Simulation summary

## orthorhombic IrSi
LDA results
density of states within about 0.4 eV of the Fermi level: 0.390 states/eV per atom

## Al1 C4 Si1 Ti6 (P-6m2, no. 187)
LDA results
remark: doubtful: the average over energy may be far from the value at the Fermi level itself, and can even change the other way
density of states within about 0.4 eV of the Fermi level: 0.320 states/eV per atom

## S2 Sn1 Zn1 (P4/mmm, no. 123)
r²SCAN results
density of states within about 0.4 eV of the Fermi level: 0.245 states/eV per atom

## Al1 C4 Hf6 Si1 (P-6m2, no. 187)
PBE results
density of states within about 0.4 eV of the Fermi level: 0.261 states/eV per atom

## Co1 Mn1 Sn4 (I422, no. 97), (110) in-plane biaxial strain of +2.25%
PBE results
remark: doubtful
density of states within about 0.4 eV of the Fermi level: 0.587 states/eV per atom
largest spin moment on one atom: 2.784 μB
energy relative to the unstrained cell: 10.01 meV/atom
mean in-plane stress, positive in tension: 3.512 GPa

## Cd1 Co5 O6 (P3m1, no. 156), under 8 GPa pressure
vdW-DF-C09 results
density of states within about 0.4 eV of the Fermi level: 0.997 states/eV per atom
spin polarisation near the Fermi level: -57.29 %
largest spin moment on one atom: 2.436 μB

## Ga1 Te4 V1 (P2/m, no. 10)
PBE results
density of states within about 0.4 eV of the Fermi level: 0.585 states/eV per atom
largest spin moment on one atom: 1.203 μB

## Nb1 Te8 W3 (Pm, no. 6)
PBEsol results
density of states within about 0.4 eV of the Fermi level: 0.347 states/eV per atom

## W3TiS4Se4 (P-6m2)
PBE+D3(BJ) results
density of states within about 0.4 eV of the Fermi level: 0.239 states/eV per atom

## N1 Se1 Ta1 (P2_1/c, no. 14), -0.8% uniaxial deformation along [010]
r²SCAN results
density of states within about 0.4 eV of the Fermi level: 0.114 states/eV per atom

## C3 Mo1 N3 Nb5 (P3m1, no. 156), (0001) in-plane biaxial strain of +1.5%
MS2 results
density of states within about 0.4 eV of the Fermi level: 0.456 states/eV per atom

## Ba2 La2 Mn1 O6 (I4/mmm, no. 139), -1.5% strain along [110], no Poisson relaxation
PW91 results
remark: doubtful
density of states within about 0.4 eV of the Fermi level: 0.196 states/eV per atom
spin polarisation near the Fermi level: -29.74 %

## Al2 B4 N3 P3 (Cm, no. 8), (001) in-plane biaxial strain of -1%
LDA results
density of states within about 0.4 eV of the Fermi level: 0.090 states/eV per atom

## ordered Ta1.5Nb1.5CN2 (Pm, no. 6), (010) in-plane biaxial strain of -1.5%
PBE results
density of states within about 0.4 eV of the Fermi level: 0.235 states/eV per atom
energy relative to the unstrained cell: 10.81 meV/atom
mean in-plane stress, positive in tension: -9.820 GPa

## Ge3 W5 (P6_3/mcm, no. 193), (0001)-plane biaxial strain: +2.25%, cell clamped out of plane
rev-vdW-DF2 results
density of states within about 0.4 eV of the Fermi level: 0.730 states/eV per atom

## La-123 (Ba2LaCu3O7), (001) in-plane biaxial strain of +1%
PBEsol results
density of states within about 0.4 eV of the Fermi level: 0.452 states/eV per atom

## ordered W0.5Mo0.5N (P-3m1, no. 164), (11-20) in-plane biaxial strain of +2%
PBE results
density of states within about 0.4 eV of the Fermi level: 0.499 states/eV per atom
energy relative to the unstrained cell: 17.66 meV/atom
mean in-plane stress, positive in tension: 13.75 GPa

## Cl1 Cu1 In1 P1 (P2/m, no. 10), under 3 GPa pressure
PBEsol results
density of states within about 0.4 eV of the Fermi level: 0.281 states/eV per atom

## HfV4C3 (P63/mmc), -1% uniaxial strain along [0001]
optB88-vdW results
density of states within about 0.4 eV of the Fermi level: 0.717 states/eV per atom

## As2 La1 Li1 V1 (Pmmm, no. 47), AFM stacking of FM (100) layers
PBEsol results
density of states within about 0.4 eV of the Fermi level: 0.720 states/eV per atom
largest spin moment on one atom: 1.852 μB
energy relative to the ferromagnetic start: 73.13 meV per V atom

## Nb1 O8 Ti1 W2 (Pmmm, no. 47)
PBE results
density of states within about 0.4 eV of the Fermi level: 0.496 states/eV per atom
shear modulus (Hill average): 107.0 GPa
Young's modulus (Hill average): 280.9 GPa
Poisson's ratio (Hill average): 0.312
longitudinal speed of sound in a polycrystal: 7.123 km/s
transverse speed of sound in a polycrystal: 3.721 km/s

## ordered TiGe0.5Si1.5 (C222, no. 21), +1.5% uniaxial deformation along [001]
PBEsol results
remark: doubtful: the average over energy may be far from the value at the Fermi level itself, and can even change the other way
density of states within about 0.4 eV of the Fermi level: 0.371 states/eV per atom

## BaMo6S8 (R-3), +1.6% biaxial strain in the (0001) plane
WC results
remark: doubtful
density of states within about 0.4 eV of the Fermi level: 0.490 states/eV per atom

## Li4 O8 Rh3 Ta1 (R-3m, no. 166)
vdW-DF2 results
density of states within about 0.4 eV of the Fermi level: 0.254 states/eV per atom
spin polarisation near the Fermi level: 79.72 %
largest spin moment on one atom: 0.520 μB

## Nb5N6 (P63/mcm), +3.6% uniaxial strain along [11-20], other dimensions held
PBEsol results
remark: doubtful
density of states within about 0.4 eV of the Fermi level: 0.294 states/eV per atom

## I2 K1 N2 Sc1 (P4/mbm, no. 127)
optB88-vdW results
density of states within about 0.4 eV of the Fermi level: 0.384 states/eV per atom

## Mo1 Nb3 O8 (Cmmm, no. 65), (100) in-plane biaxial strain of -2%
WC results
density of states within about 0.4 eV of the Fermi level: 0.409 states/eV per atom
spin polarisation near the Fermi level: -3.01 %
largest spin moment on one atom: 1.379 μB

## C1 Hf1 Mo1 N1 (P-6, no. 174), under 8 GPa pressure
r²SCAN results
density of states within about 0.4 eV of the Fermi level: 0.285 states/eV per atom

## CsCl-type TaMo
LDA results
remark: doubtful: the average over energy may be far from the value at the Fermi level itself, and can even change the other way
density of states within about 0.4 eV of the Fermi level: 0.775 states/eV per atom

## Nb3WO8 (C2/m)
r2SCAN+D3(BJ)-ATM results
density of states within about 0.4 eV of the Fermi level: 0.426 states/eV per atom

## Co3 Ni1 Si8 (Pm-3m, no. 221), under 16 GPa pressure
AM05 results
density of states within about 0.4 eV of the Fermi level: 0.269 states/eV per atom

## AlB5N3As3 (Cm)
PBEsol results
density of states within about 0.4 eV of the Fermi level: 0.061 states/eV per atom